When the (0001) face of trigonal LaZrOs4 (P-3m1) is calculated with DFT (PBE), the work function is 2.4 eV. We ran r2SCAN+rVV10 on rhombohedral CoAuO2 (R-3m) and found that its computed VBM–CBM gap is 0.6 eV.